Si-Ge bond oxidation in an aqueous medium with ClO⁻ as the oxidant (SiGe represented by a SiH(GeH3)(OH)-GeH3 cluster) (3 further explicit waters, etchant at 1 mol/L, one-step oxidation) was studied in LC-ωPBE-D3(BJ)/SMD//B3LYP-D4 (remark: this method missed its lab check), where its relative Gibbs energy of the pre-reactive complex (25 °C, separated reactants as zero) equals 19.5 kJ/mol, its Gibbs energy of the transition state relative to the separated reactants (Si-O forms, Ge-O forms, Si-Ge breaks and O-Cl breaks, 25 °C) equals 47.3 kJ/mol and its Gibbs free energy of the product complex relative to the separated reactants at 25 °C equals -410.6 kJ/mol.
the Si-Si bond oxidation of SiH(OSiH3)(SiH3)-SiH3 (cluster model of silicon's native oxide) by H2O2 with HF in aqueous solution (3 further explicit waters, etchant at 1 mol/L, its parts already together, multistep oxidation) was studied in r2SCAN-D4/SMD//B3LYP-D4 (remark: this method missed its lab check), where its relative Gibbs energy of the pre-reactive complex (25 °C, separated reactants as zero) equals 28.3 kJ/mol, its ΔG of the adduct intermediate with respect to the separate reactants at 25 °C equals 67.9 kJ/mol, its ΔG(TS2) vs. separated reactants (Si–O forming, Si–Si and O–O breaking, 2 H transfers, 25 °C) equals 60.1 kJ/mol and its Gibbs free energy of the product complex relative to the separated reactants at 25 °C equals -493.0 kJ/mol.
Within DLPNO-CCSD(T)/CBS//B3LYP-D4 plus ωB97M-V/SMD solvation, the cleavage by aqueous HF of the Ti–N bond in a TiF3-NH2 cluster modeling the oxidized surface of titanium nitride (3 further explicit waters, etchant at 1 mol/L, a path on which the metal first binds the new group) (remark: this method missed its lab check; includes the metal's uptake of water; the metal may hold too few waters) is found to have a relative Gibbs energy of the pre-reactive complex (25 °C, separated reactants as zero) of -95.5 kJ/mol, a Gibbs free energy difference ΔG at 25 °C of transition state 1 (Ti-F formation accompanied by H transfer) with respect to the sum of the isolated reactants of -64.2 kJ/mol, a G(intermediate) − G(separated reactants) at 25 °C (bond intact, new non-aqua ligand on the metal) of -135.1 kJ/mol, a G(TS2) − G(separated reactants) for the Ti–N bond-breaking step at 25 °C of -66.0 kJ/mol and a Gibbs free energy of the product complex relative to the separated reactants at 25 °C of -141.7 kJ/mol.
aqueous Ge-O scission with HF2⁻ as the etching species (GeH(SiH3)2-OH cluster for SiGe) (3 further explicit waters, etchant at 1 mol/L, associative path) was studied in LC-ωPBE-D3(BJ)/SMD//B3LYP-D4 (remark: this method missed its lab check), where its relative Gibbs energy of the pre-reactive complex (25 °C, separated reactants as zero) equals 23.3 kJ/mol, its ΔG for forming the first intermediate, an adduct, from the separate reactants at 25 °C equals 36.8 kJ/mol, its free energy of the second transition state (2 hydrogen transfers) with respect to the isolated reactants at 25 °C equals 45.2 kJ/mol, its Gibbs free energy of the second intermediate (adduct) relative to the separated reactants at 25 °C equals 24.8 kJ/mol and its Gibbs free energy of the product complex relative to the separated reactants at 25 °C equals 13.0 kJ/mol.